compound	space group	case	theory	remark	total magnetic moment per atom [μB/atom]
perovskite yttrium orthochromite	-	-	r2SCAN+rVV10	not the ground state	0.6
CoCd$_6$	R$\bar{3}$	-	DFT-HSE06	-	0.3
Ag$_2$Mn$_3$Rh	Amm2	-	DFT-HSE06	not the ground state	2.3
RuBaF$_6$	R$\bar{3}$m	-	DFT-PBEsol	-	0.2
nickel(II) orthosilicate	Fd$\bar{3}$m	uniaxial strain ε = -0.5% along [111]	mBJ	-	0.6
Al$_3$CoAg$_2$	P4/mmm	-	PBEsol+SOC	-	0.1
Fe6PtPd	Fm-3m	+0.5% uniaxial strain along [001]	WC	-	2.1
C15 Ni$_2$Pu	Fd$\bar{3}$m	-	DFT-PBEsol	-	1.7
CdCr2VO6	R3	+3% uniaxial strain along [11-20]	DFT-PBEsol	-	0.7
Fe$_8$Zr$_2$SiGe$_3$	Amm2	ferromagnetic	DFT-HSE06	-	1.6
OsCsBr$_6$	R$\bar{3}$m	-	DFT-r2SCAN	-	0.4
CuSr$_2$F$_6$	Cmce	-	LDA+U	-	0.1